GdBN2 (R-3c): calculated and measured properties

### Lattice constant c
| source | value | notes |
|---|---|---|
| PBE+U | 6.799 Å | calculated |
| expt. | 6.736 Å | rhombohedral, X-ray diffraction |

### Lattice constant a
| source | value | notes |
|---|---|---|
| PBE+U | 11.96 Å | calculated |
| expt. | 11.932 Å | rhombohedral, X-ray diffraction |

### Density
| source | value | notes |
|---|---|---|
| DFT (r2SCAN) | 7.09 g/cm³ | calculated |
| r2SCAN+rVV10 | 7.16 g/cm³ | calculated |
| expt. | 7.06 g/cm³ | rhombohedral, X-ray density, X-ray diffraction |